r²SCAN predicts that Mo6 Ta2 Ti1 Zr1 (Amm2, #38) (ε<sub>biax</sub> = -1% in the (001) plane) has a longest Mo bond length in the first coordination shell of 3.279 Å and a lattice strain Δd/d<sub>0</sub> of the (001) planes of 0.990 %. r²SCAN predicts that Mo3Cr (Immm) has a longest Mo bond length in the first coordination shell of 2.685 Å.